Computed values

- MoN [Pnma], He migration by the interstitial mechanism, at the highest saddle for diffusion along [010], He next to 2 Mo and 2 N: DFT (r2SCAN) lower vibrational energy ħω of He perpendicular to the migration path (host atoms fixed) 111 meV, higher vibrational energy ħω of He perpendicular to the migration path (host atoms fixed) 138 meV
- Ni3Si [Pm-3m], interstitial He, most stable site, He next to 3 Ni and 1 Si: DFT (r2SCAN) energy quantum of the softest of the three localised helium vibrations with the host held fixed 63 meV, energy quantum of the second-highest of the three localised helium vibrations with the host held fixed 74 meV, energy of the highest of the three local vibrational modes of He in a frozen host lattice 74 meV